DFT results

Task: estimate the r2SCAN+U result for monoclinic V<sub>7</sub>Ta<sub>5</sub>O<sub>24</sub> (Pm).
Answer: compression modulus 223 GPa

Task: estimate the DFT (r2SCAN) result for orthorhombic Sc<sub>2</sub>CaO<sub>3</sub> (Immm).
Answer: compression modulus 164 GPa

Q: What does DFT (r2SCAN) give for cubic Mn<sub>2</sub>U (Fd-3m)?
A: The compression modulus is 68 GPa.

Task: estimate the DFT (r2SCAN) result for monoclinic ScAlO<sub>3</sub> (scandium aluminate) (C2/m).
Answer: compression modulus 170 GPa
Experimentally, ScAlO3 (orthorhombic perovskite, Pnma) has a bulk modulus of 218 GPa (298 K).